First-principles data

LDA run on BaNi₃ [R3̄m, no. 166], [0001] axis strained uniaxially by -1% finished: electronic density of states near the Fermi level (within about 0.2 eV) = 0.846 states/eV per atom, mean magnitude of the group velocity on the Fermi surface = 2.898 10⁵ m/s, E(ε) − E(0) = 0.903 meV/atom, uniaxial tensile stress (negative in compression) = -1.351 GPa
PBEsol run on MgRhZn [Imma, no. 74] finished: softest optical mode frequency at q = 0 (negative if unstable) = 53.08 cm-1, λ = 0.260, electron mean free path (EMFP) at 300 K = 13.44 nm
TM run on L12 HfPt₃ [Pm3̄m, no. 221] finished: electronic density of states near the Fermi level (within about 0.2 eV) = 0.058 states/eV per atom
r2SCAN run on ScZrZn₂ [P4/mmm, no. 123] finished: mean atomic volume = 18.4 A^3/atom
r2SCAN run on chalcopyrite ZnSiSb₂ finished: electron band mass = 0.16 m_e
PBEsol run on MgNbRuNi [F4̄3m, no. 216] finished: incompressibility = 182 GPa
TM run on AuAsCO [P2₁/m, no. 11] finished: harmonic mean of the directional hole effective masses = 0.409 m_e
r²SCAN+D3(BJ)-ATM run on Zn₃Zr₂TiN₆ [P31m, no. 157] finished: harmonic mean of the directional hole effective masses = 0.496 m_e, highest Γ-point phonon frequency of the simulation cell = 699.5 cm-1, E_mix (ref. ZnZrN₂ and ZnTiN₂, both P3m1) = 9.484 meV/atom